r2SCAN+rVV10 gives the reaction Si2H6(g) → Si2H5* + H* (dissociative adsorption) at the two atoms of one dimer (bare Ge and bare Ge) on otherwise hydrogen-terminated Ge(001) 2x1 surface (lateral cell area of 2.56 nm²) a length of the newly formed Si-Ge bond in the product of 2.38 angstrom and a length of the newly formed H-Ge bond in the product of 1.54 angstrom.
r2SCAN+rVV10 gives the reaction SiH2Cl2(g) → SiH2Cl* + Cl* (dissociative adsorption; SiH2Cl goes to the Ge atom and Cl to the Si atom) at two neighbouring rebonded atoms at a step's foot (bare Si and bare Ge) on stepped Si(001)-(2×1) with rebonded SB steps, H-terminated except at the reaction site (lateral cell area of 4.73 nm²) a length of the newly formed Si-Ge bond in the product of 2.37 angstrom and a length of the newly formed Cl-Si bond in the product of 2.09 angstrom.